PdNi$_{2}$ in C2/m, on the lattice of CoNi2 by PBEsol → magnetic moment 0.53 μB per atom
CaLaFe4Ge4 in P4/mmm by MS-PBEl → magnetic moment 0.93 μB per atom
SrBiFeTiO$_{6}$ in R3 by r2SCAN (remark: not the ground state) → magnetic moment 0.50 μB per atom
Sr2Cu2Cr2TeS5 in Pm, on the lattice of Ba2Cu2Cr2TeS5 by HSEsol → magnetic moment 0.50 μB per atom